1. Co3NiB4 (Pm): rev-vdW-DF2 (remark: doubtful: it includes the strain energy of another functional's geometry) energy of mixing from CoB and NiB in the Pnma structure -2.868 meV/atom
2. CoNi3B4 (Pm): RPA@r2SCAN energy of mixing from CoB and NiB in the Pnma structure 1.470 meV/atom